With GLLB-SC, we obtain for GeS<sub>4</sub>Sc<sub>2</sub> (space group I-4m2, #119) an electron effective mass of 0.50 m0.
With rev-vdW-DF2, we obtain for Ge2Ga2Te5 (space group P-3m1) a density of states within about 0.2 eV of the Fermi energy of 0.389 states/eV per atom.
Calculations on AsBInN (space group R3m, #160) with DFT-PBE yield a formation energy of -0.06 eV/atom.
Calculations on MoSTe<sub>3</sub>W (space group P3m1, #156) (under uniaxial strain of +2% in the [1-100] direction) with vdW-DF yield a calculated bandgap of 0.18 eV.